{"formula": "low-cristobalite SiO₂(101) (single-silanol coverage: 4.9 nm⁻²)", "case": "band of the Si-O stretch of OH bonded to Si (mixed with the motion of the slab's own bonds; bend of OH bonded to Si; 5 modes per cell) at the reacting site before the step Hf-O-H* + TiCl4 → Hf-O-TiCl3* + HCl (earlier: HfCl4 binds at O-H and loses Cl as HCl, then H2O replaces the grafted group's Cl with OH, releasing HCl (three times)), A_cell = 1.6 nm²", "xc": "r2SCAN+rVV10", "remark": "such values missed their lab check in r2SCAN+rVV10", "ω_harm (lowest mode of the band) [1/cm]": 913, "highest harmonic frequency in the band [1/cm]": 979, "vibrational wavenumber (harmonic, probing field normal to the surface) [1/cm]": 939, "harmonic vibrational wavenumber for polarisation in the surface plane [1/cm]": 945}